Computed values

triclinic ZnCu2SiSe2S2 (P1), temperature: 300, bands: hse06, carriers: holes, doping: 19 by strained cells' levels (r²SCAN, without spin-orbit coupling) -> valence-band deformation potential 1.5 eV
orthorhombic Pd3K2Se4 (Fddd) by strained cells' levels (r²SCAN, without spin-orbit coupling) -> valence-band deformation potential 1.2 eV
wurtzite CdS by strained cells' levels (r²SCAN, without spin-orbit coupling) -> valence-band deformation potential 1.5 eV
tetragonal AlInLi2Te4 (I-4) by strained cells' levels (r²SCAN, without spin-orbit coupling) -> valence-band deformation potential 1.0 eV
triclinic TiMg4N4 (P-1) by strained cells' levels (r²SCAN, without spin-orbit coupling) -> valence-band deformation potential 2.6 eV
rhombohedral Zn5Se4S (R3m) by strained cells' levels (r²SCAN, without spin-orbit coupling) -> valence-band deformation potential 2.2 eV
BaIn4Se7 (Pmn21) by strained cells' levels (r²SCAN, without spin-orbit coupling) -> valence-band deformation potential 2.4 eV
orthorhombic SnGeSe2 (Pmc2_1) by strained cells' levels (r²SCAN, without spin-orbit coupling) -> valence-band deformation potential 2.8 eV